{"compound": "Mg1 Ni1 O2", "space_group": "I4_1/amd", "system": "biaxially strained by +2% in the (001) plane", "method": "rigid-ion Morse (force field)", "remark": "not the ground state", "cell volume per atom [A^3/atom]": 9.6}
{"compound": "Bi1 Hf2 Sb1 Ti2", "space_group": "I4mm", "method": "OFR2", "cell volume per atom [A^3/atom]": 20.3}
{"compound": "ordered Ge0.75Si0.25", "space_group": "R3m", "system": "biaxially strained by -1% in the (0001) plane", "method": "PBEsol", "cell volume per atom [A^3/atom]": 21.6}
{"compound": "ordered InSb0.75P0.25", "space_group": "Cm", "system": "uniaxial [001] strain of +1%", "method": "SevenNet-l3i5 (machine-learned potential)", "cell volume per atom [A^3/atom]": 34.0}